Computed values

When AlF3 (R-3c) is measured, the band gap is 11.0 eV (approximate value). Within PBEsol, AlF3 [Pm-3m] is found to have a computed max. energy gap near E_F of 7.570 eV and a computed electronic gap between occupied and empty levels of 7.570 eV. Within HSE06, Bi incorporated on the S sublattice (BiS) (site 2 of 6) in monoclinic Mg3Cd4S6Se [Cm] (site fraction 1/12) is found to have a computed max. energy gap near E_F of 0.996 eV, a computed electronic gap between occupied and empty levels of 0.996 eV, a net μ_spin per cell of 1 μB and a largest local spin magnetic moment μ_spin of 0.364 μB. Co incorporated on the Cr sublattice (CoCr) in rhombohedral InCrO2 [R-3m] (site fraction 1/7) was studied in HSE06 (remark: doubtful: the run may have ended in a false, metastable or unconverged electronic or spin state), where its computed max. energy gap near E_F equals 0.528 eV, its computed electronic gap between occupied and empty levels equals 0.528 eV and its net μ_spin per cell equals 18 μB. Experiment gives undoped V2O5 (Pmmn) a band gap of 2.1 eV. The neutral H interstitial (H_{i}) in orthorhombic V2O5 [Fdd2] (supercell size: 28 atoms) was studied in GW (G0W0 from r2SCAN), where its computed max. energy gap near E_F equals 3.107 eV and its computed electronic gap between occupied and empty levels equals 1.739 eV. Lu incorporated on the Sr sublattice (LuSr) (site 3 of 3) in delta-SrSiO3 (site fraction 1/6) was studied in DD-PBE0, where its computed max. energy gap near E_F equals 5.304 eV, its computed electronic gap between occupied and empty levels equals 1.768 eV, its net μ_spin per cell equals 1 μB and its largest local spin magnetic moment μ_spin equals 0.110 μB. Within mTASK, Ca incorporated on the Ba sublattice (CaBa) in orthorhombic BaSr2O3 [Immm] (20% Ca doping) is found to have a computed max. energy gap near E_F of 4.660 eV and a computed electronic gap between occupied and empty levels of 4.660 eV. In experiments on undoped BaMoO4 (scheelite, I41/a), the optical gap is 4.5 eV (powder, ball-milled 5 h at 500 rpm, crystallite size 24 nm, UV-Vis absorption). Ga incorporated on the Mo sublattice (GaMo) in tetragonal BaMoO4 (site fraction 1/8) was studied in HSE06, where its computed max. energy gap near E_F equals 2.815 eV, its computed electronic gap between occupied and empty levels equals 0.823 eV, its net μ_spin per cell equals 3 μB and its largest local spin magnetic moment μ_spin equals 0.652 μB. Within r2SCAN+D3(BJ)-ATM, vanadium incorporated on the Hf sublattice (site 1 of 2) in trigonal ordered Hf0.8Zr0.2S2 [P-3m1] (site fraction 1/12) (remark: doubtful: the run may have ended in a false, metastable or unconverged electronic or spin state) is found to have a computed max. energy gap near E_F of 0.386 eV and a computed electronic gap between occupied and empty levels of 0.000 eV. A neutral Al-on-B antisite (site 1 of 3) in Ga3Al2B3P8 [P222] (32-atom cell) was studied in HISS+SOC, where its computed max. energy gap near E_F equals 2.057 eV and its computed electronic gap between occupied and empty levels equals 2.057 eV. Within DD-PBE0, rhombohedral Ca2LaTaO6 [R-3] is found to have a computed max. energy gap near E_F of 6.097 eV and a computed electronic gap between occupied and empty levels of 6.097 eV. Sn incorporated on the As sublattice (SnAs) in trigonal BaTiAs2O8 [P-3] (site fraction 1/6) was studied in r2SCAN+D3(BJ)-ATM (remark: doubtful: the cell's symmetry or starting geometry may have kept it from a lower structure), where its computed max. energy gap near E_F equals 3.021 eV and its computed electronic gap between occupied and empty levels equals 0.000 eV. Within SCAN+rVV10, a neutral Ru vacancy (VRu) in rhombohedral Ta2RuNiSi2 [R3m] (supercell size: 24 atoms) is found to have a computed max. energy gap near E_F of 0.435 eV and a computed electronic gap between occupied and empty levels of 0.000 eV. monoclinic In3Ga2Al3P8 [Pm] was studied in DD-PBE0, where its computed max. energy gap near E_F equals 1.937 eV and its computed electronic gap between occupied and empty levels equals 1.937 eV. When undoped MgSe (zinc blende, F-43m) is measured, the band gap is 4.05 eV (300 K). Sn substituting for Se in rock-salt MgSe [Fm-3m] (1 in 27) was studied in LC-ωPBE (remark: doubtful), where its computed max. energy gap near E_F equals 4.880 eV and its computed electronic gap between occupied and empty levels equals 4.880 eV. A neutral La-on-Au antisite (LaAu) in orthorhombic BaLaAuTe3 [Cmcm] (supercell size: 36 atoms) was studied in PBEsol+D3 (remark: doubtful: the moment doesn't fit the electron count, so bands are partly filled on this k-mesh), where its computed max. energy gap near E_F equals 0.884 eV and its computed electronic gap between occupied and empty levels equals 0.000 eV. Within PBEsol, Sb substituting for Te (site 3 of 7) in HgZn7SeTe7 [Pm] (1 in 14) is found to have a computed max. energy gap near E_F of 0.342 eV and a computed electronic gap between occupied and empty levels of 0.000 eV. A neutral Cl vacancy (VCl) in a sheet of ZrBrCl (supercell size: 36 atoms) was studied in PBEsol, where its computed max. energy gap near E_F equals 0.248 eV and its computed electronic gap between occupied and empty levels equals 0.248 eV. monoclinic Mg3CdZn2S6 [Cm] was studied in HSE06, where its computed max. energy gap near E_F equals 3.319 eV and its computed electronic gap between occupied and empty levels equals 3.319 eV. orthorhombic RbCdZrF7 [Cmcm] was studied in PBEsol, where its computed max. energy gap near E_F equals 5.255 eV and its computed electronic gap between occupied and empty levels equals 5.255 eV. P substituting for Sb in Al4As3Sb [Amm2] (1 in 4) was studied in HSE06, where its computed max. energy gap near E_F equals 1.634 eV and its computed electronic gap between occupied and empty levels equals 1.634 eV. Sb incorporated on the Si sublattice (SbSi) in cubic SiN2 [Pa-3] (site fraction 1/8) was studied in DD-PBE0, where its computed max. energy gap near E_F equals 3.071 eV, its computed electronic gap between occupied and empty levels equals 1.070 eV, its net μ_spin per cell equals 1 μB and its largest local spin magnetic moment μ_spin equals 0.294 μB. Within DD-r2SCANH, N incorporated on the O sublattice (NO) (site 1 of 2) in tetragonal Rb4RhO5 [I4] (site fraction 1/15) is found to have a computed max. energy gap near E_F of 2.923 eV, a computed electronic gap between occupied and empty levels of 2.923 eV, a net μ_spin per cell of 6 μB and a largest local spin magnetic moment μ_spin of 1.358 μB. Within HSE06, a neutral O vacancy (VO) in rhombohedral LiScC2O6 [R-3] (supercell size: 30 atoms) is found to have a computed max. energy gap near E_F of 4.267 eV and a computed electronic gap between occupied and empty levels of 4.267 eV. Within DD-PBE0, K incorporated on the Na sublattice (KNa) in tetragonal NaAgIn2Te4 [I-4] (site fraction 1/4) is found to have a computed max. energy gap near E_F of 1.305 eV and a computed electronic gap between occupied and empty levels of 1.305 eV.